First-principles data

[LAK on r2SCAN geometries] a-InGaZnO₄ at a low density of 5.53 g/cm³, O atom (bonded to 1 In and 3 Zn at 1.92 to 2.06 Å), defect-free, melt-quenched sample 6 (remark: such values missed their lab check; a learned potential made the glass; the sign means little, as η is near 1): ¹⁷O C_Q = -1.85 MHz